First-principles data

Crystal	Symmetry	Method	Bulk modulus [GPa]
RbNi₆In₃Sb₂	P-3m1, #164	r2SCAN+rVV10	55
Mg₃Si₄H₄Br₆	P-3m1, #164	r2SCAN	16